DFT results

[PBEsol] Hf0.5Zr0.5O2:Ge (polar orthorhombic, Pca2_1) with Ge on 3.12% of cation sites and 1.56% of O sites vacant, the vacancies uncompensated, stress-free, one quasi-random Zr16Hf15GeO63 cell, single domain, axis 1 the long one and 3 along the polarization as counted from fluorite (remark: not checked against measurements): e33 = -1.52 C/m², e31 = -1.53 C/m², e32 = -1.63 C/m², e15 = -0.41 C/m², e24 = 0.70 C/m²
[r2SCAN] polar orthorhombic (Pca21) ZrO2 with N on 3.12% of the anion sites and compensating vacancies on 1.56% of the O sites, (001) film at -2% biaxial strain, Zr32O61N2 cell, single domain, axis 1 the long one and 3 along the polarization as counted from fluorite (remark: not checked against measurements; functionals disagree widely): e33 = -0.40 C/m²